Computed values

| compound | symmetry | functional | volume [Å³/atom] |
|---|---|---|---|
| YHfCu2Si4 | P4mm | PET-MAD-S 1.6 (machine-learned potential) | 16.4 |